formula; symmetry; method; surface energy [J/m2]
As4InO16Sc3(1 0 0) slab; P-4m2; r²SCAN; 0.67
disodium trithiocarbonate(1 1 -2) slab; C2/c; r2SCAN+rVV10; 0.31
BiCu2S2SbSe2(1 0 2) slab; Pmn2_1; r2SCAN+D4; 0.44
N8Pr3Ta3(1 0 0) slab; P2_1/c; r²SCAN; 1.43